crystal & space group & system & method & remark & result \\
\hline
chlorinated m-HfO$_{2}$($\bar{1}$11) with 9.2 Cl/nm² & - & ligand transfer Cl* + Si(CH3)3(NMe2) → NMe2* + SiCl(CH3)3, which hands NMe2 to a top Hf atom (originally bonded to 4 O and 3 Cl), periodic surface cell, 1.31 nm² in area & HSE06-D3(BJ)//r2SCAN+rVV10 & not checked against measurements; a far lower form of the product probably exists; includes the strain of a crowded layer; the product has a lower form & ΔE (separated reactants → separated products) 1.51 eV; desorption energy of the volatile product 0.56 eV \\
TiSi2 & Cmcm & Ag migration by the vacancy mechanism, on Ti's site, paired with a vacancy of Ti, axes a < c < b & r2SCAN & - & Ag magnetic moment at the saddle point 0 μB; transition-state relaxation volume 16.1 Å³; minimum Ag-Si distance at the transition state 2.52 Å; minimum Ag-Ti distance at the transition state 2.82 Å \\
amorphous In-Ga-Zn oxide (In:Ga:Zn = 4:1:1) & - & In atom (bonded to 5 O; to 4 O without the defect; 2.72 Å from the defect) at interstitial H (charge -1; as a hydroxyl; nearest metals In at 2.6 Å, In at 2.7 Å, In at 2.7 Å, In at 2.7 Å and In at 2.7 Å) & HSE06 on r2SCAN geometries & such values missed their lab check, which had only other elements; a learned potential made the glass; the structure isn't a minimum in HSE06; it may ionize in a larger cell; metals trap two of the electrons, and in HSE06 such forms are almost never as stable as charge +1 & QCC C_Q for In-115 -252 MHz \\
In-Ga-O in the amorphous phase (In:Ga at. ratio 1:2) & - & O atom (bonded to 1 In and 3 Ga; 3.13 Å from the defect) at an O vacancy (charge 0; the missing O was bonded to 3 In and 1 Ga; nearest metals Ga at 1.8 Å, In at 2.0 Å, In at 2.0 Å, In at 2.8 Å and In at 3.6 Å) & HSE06 on r2SCAN geometries & such values missed their lab check; a learned potential made the glass; the sign means little, as η is near 1 & ¹⁷O C_Q 4.03 MHz \\
Si & Fd-3m & (310) surface, 18.1 Å slab, relaxed in the 1×1 cell, a cut that shares one atomic plane's atoms between the two sides, for the Si atom 1.10 Å below the outermost atom & r2SCAN & - & outward displacement from the ideal bulk position -0.41 Å; in-plane displacement from the bulk position 1.10 Å; partial charge from Bader analysis -0.32 e; nearest-neighbor Si-Si distance 2.326 Å \\
rock salt AlN with In on 8.33% of the cation sites and Gd on 8.33% of the cation sites & - & stress-free, one quasi-random Al40In4Gd4N48 cell & PBEsol & the same calculation in HSE06 missed its lab check; 4f levels left out & calculated band-gap energy (counting any defect levels) 2.64 eV \\
β-Si$_{3}$N$_{4}$(0001) with surface group densities of 6.0 nm⁻² for NH$_{2}$ and 6.0 nm⁻² for NH & - & etch step (*N)SnF3 + HCl(g) → *NH + SnClF3(g) (HCl breaking the last Sn-N back bond; once the site has reacted with 2 HF; Sn in place of the reacting Si atom; the site also has a dative bond to *NH; the site also has a dative bond to *NH2), simulation box with 1.50 nm² in-plane area & RPBE//r2SCAN+rVV10 & not checked against measurements; a proton is already shared or passed in the adsorbed state & binding energy of the reactant to the surface (negative if bound) -0.40 eV \\
MgZn3Se4 & P-43m & Ag on Zn's site, an ordered alloy & DD-RSH-CAM & this method missed its lab check & most positive thermodynamically stable charge state 1 e; minimum stable charge state -1 e \\
the gas-phase dissociative electron attachment e⁻ + Mo(CO)5(SMe2) → Mo(CO)4(SMe2)⁻ + CO & - & - & B2GP-PLYP-D3(BJ)//ωB97X-D3(BJ) & not checked against measurements & reaction threshold energy from thermochemistry at 0 K 0.36 eV \\
gaseous SnCl2(SMe2) & - & name: dichloro(dimethyl sulfide)tin & binary-encounter-Bethe (BEB) theory on G0W0 levels//ωB97X-D3(BJ) & this method missed its lab check & peak total electron-impact ionisation cross-section 21.8 Å² \\
fluorine interstitial in the subsurface region of Ti(0001) & - & most stable subsurface site within 2.15 Å of the surface, 1.9 F per nm² & rev-vdW-DF2 & this method missed its lab check on pure metals; magnetic, but relaxed without spin & absorption energy of fluorine with respect to gaseous HF minus half a molecule of H$_{2}$ (negative values are exothermic) -0.40 eV; energy relative to adsorbed F 2.52 eV \\
one adsorbed P atom on the bare (100) surface of MgO & - & - & PBEsol & not checked against measurements & adsorption energy relative to the free atom (negative = bound) -1.465 eV \\
Si-O bond breaking by OH⁻ (aqueous, SiO_xN_y cluster model Si(OH)$_{3}$-OSi(NH$_{2}$)$_{3}$) & - & 3 added explicit waters, c(etchant) = 1 mol/L, along the associative path & ωB97M-V/C-PCM//B3LYP-D4 & this method missed its lab check & activation free energy at 25 °C (largest rise from the reactants or any earlier minimum) 56.0 kJ mol⁻¹; log₁₀(k$_{TST}$/s⁻¹) per bond (25 °C, [etchant] = 1 M) 3.0 \\
zircon-type HfSiO$_{4}$ & - & Hf-site Ni (NiHf), spin-polarized, total moment 3 μB at charge state +1 and 2 μB at charge state 0 & HISS & such values missed their lab check & emission bandwidth at 0 K for electron capture by a center of charge +1 0.58 eV \\
quartz (SiO$_{2}$) & P3$_{2}$21, No. 154 & Li–Zr complex (Li$_{i}$–Zr$_{Si}$), spin-polarized, total moment 1 μB at charge state 0 and 0 μB at charge state -1 & r2SCAN + one-dimensional multiphonon theory with HSE06 coupling & one vibration describes it poorly; other routes probably dominate; such values missed their lab check badly, and real capture can be far faster & hole-capture cross section of the -1 charge state at 300 K, direct multiphonon process 1.3e-24 cm² \\
lanthanum-doped tetragonal ZrO$_{2}$ (space group P42/nmc) with La on 6.25% of its cation sites and compensating vacancies on 1.56% of its O sites & - & lattice-matched to the polar phase's (001) plane under 0% biaxial strain, own minimum-energy orientation, cation disorder from a single Zr$_{30}$La$_{2}$O$_{63}$ SQS & HSE06 on r2SCAN+rVV10 geometries & the same calculation in r2SCAN+rVV10 missed its lab check & energy difference from the polar Pca2_1 film, E − E$_{film}$(Pca2_1) 8.9 meV per formula unit \\
amorphous Ga-Zn oxide (Ga:Zn = 2:1) & - & Ga atom (neighbours O at 1.84, 1.91, 1.91, 1.96 and 2.06 Å; nearest metal Zn at 2.82 Å; 4.31 Å from the defect) at an O vacancy holding one H (charge 0; as H on metal; the missing O was bonded to 2 Ga and 1 Zn; nearest metals Ga at 1.7 Å, Ga at 1.9 Å, Zn at 2.0 Å, Zn at 3.1 Å and Ga at 3.3 Å) & LAK on r2SCAN geometries & not checked against measurements; a learned potential made the glass; it may ionize in a larger cell; the isotropic part lacks core polarization; this form is never the stable one in HSE06 & isotropic hyperfine parameter for ⁶⁹Ga 94.0 MHz; principal value of A(⁶⁹Ga) with the smallest magnitude 92.0 MHz; intermediate-magnitude principal value of the ⁶⁹Ga hyperfine tensor 92.0 MHz; ⁶⁹Ga hyperfine tensor eigenvalue of greatest magnitude 100 MHz \\
polar orthorhombic (Pca21) HfO2 with Nd on 6.25% of the cation sites and compensating vacancies on 1.56% of the O sites & - & clamped to the polar phase's (111) plane at -2% biaxial strain, in its own lowest orientation, one quasi-random Hf30Nd2O63 cell & LDA & not checked against measurements & shortest lattice parameter of the pseudocubic cell 4.986 Å; intermediate pseudocubic lattice parameter 5.018 Å; long-axis lattice parameter of the pseudocubic cell 5.160 Å \\
the gas-phase ion-pair formation e⁻ + AsH(NEt2)2 → As(NEt2)2⁺ + H⁻ + e⁻ & - & - & ωB97M-V//ωB97X-D3(BJ) & not checked against measurements & reaction threshold energy from thermochemistry at 0 K 7.73 eV \\
non-polar orthorhombic (Pbcn) HfO2 with Be on 3.12% of the cation sites and compensating vacancies on 1.56% of the O sites & - & clamped to the polar phase's (001) plane at 0% biaxial strain, in its own lowest orientation, one quasi-random Hf31BeO63 cell & r2SCAN & not checked against measurements & energy difference from the polar Pca2_1 film, E − E$_{film}$(Pca2_1) 43.7 meV per formula unit \\
amorphous oxide with a metal composition of In:Ga:Zn = 10:1:1 & - & In atom (neighbours O at 2.03, 2.07, 2.14, 2.21 and 2.28 Å; nearest metal In at 3.08 Å; 2.16 Å from the defect) at an O vacancy (charge +2; the missing O was bonded to 4 In; nearest metals In at 2.1 Å, In at 2.2 Å, In at 2.5 Å, In at 2.6 Å and Zn at 3.4 Å) & LAK ΔSCF on r2SCAN geometries & not checked against measurements; a learned potential made the glass; without the cell's charged background, about 0.2 eV higher per unit of positive charge & In 3d XPS binding energy shift vs. the mean over In atoms in the defect-free film 0.37 eV \\
sodium-doped CdTe (F-43m) with a dopant concentration of 9.0×10²⁰ atoms/cm³ (6.25% of the cadmium replaced) & - & periodic doping, neutral charge state, lattice vectors held at pristine r2SCAN+rVV10 values, SOC off & LAK on r2SCAN geometries & not checked against measurements & dopant scattering strength for holes 0.19 eV from the band edge at scattering vector 0.68 Å⁻¹, as rms matrix element times cell volume 44 eV Å³ \\
the gas-phase ligand exchange TaI5 + TiCl4 → TaClI4 + TiCl3I & - & - & ωB97M-V//ωB97X-D3(BJ) & not checked against measurements & 298 K reaction enthalpy -6.3 kJ mol⁻¹; ΔG of reaction at 100 °C and 1 bar -13.7 kJ mol⁻¹; ΔG of reaction at 200 °C and 1 bar -15.9 kJ mol⁻¹; ΔG of reaction at 300 °C and 1 bar -18.0 kJ mol⁻¹; ΔG of reaction at 400 °C and 1 bar -20.2 kJ mol⁻¹ \\
free-standing GeO$_{2}$ in the rutile structure (P42/mnm, (110) slab, thickness = 6 cation layers) & - & 2×1 cell, bare faces, 2 scandium in place of germanium and 1 oxygen vacancy per 36 Å² cell, dopants in the middle layers & r2SCAN+rVV10 & not checked against measurements; the k-mesh can miss a band edge & higher of the two faces' vacuum levels minus the valence band edge energy 8.13 eV; ionization energy (IE) on the side with the lower vacuum energy 7.41 eV; E$_{vac}$ − E$_{CBM}$ at the surface with the higher vacuum level 6.84 eV; electron affinity relative to the lower of the film's two vacuum levels 6.13 eV; calculated band-gap energy (counting any surface states) 1.28 eV \\